Q: What does r2SCAN+rVV10 give for the interface between Cu3Au(111) and N-terminated Ta2N(−12−11) (ε-Fe2N type)?
A: The ideal work of separation is 2.64 J/m^2, the work of adhesion (lesser of the work of separation and twice the metal surface energy) is 2.64 J/m^2, the Young–Dupré contact angle is 51 degrees and the interlayer distance at the interface is 1.39 Å.

Q: What does r2SCAN+rVV10 give for Fm-3m VH2(111) on P63/mmc Al5C3N(0001) (remark: this method failed a lab check: work of separation)?
A: The ideal work of separation is 0.60 J/m^2.

Q: What does r2SCAN with HSE06 band edges give for the VPt/GaAs(001) metal-semiconductor junction (remark: this method failed its lab check)?
A: The electron injection barrier is 0.73 eV and the hole injection barrier is 0.49 eV.

Task: estimate the r2SCAN+rVV10 result for face-centered cubic Rh(100)/cubic CaO(100) (remark: this method failed a lab check: work of separation).
Answer: ideal work of separation 1.16 J/m^2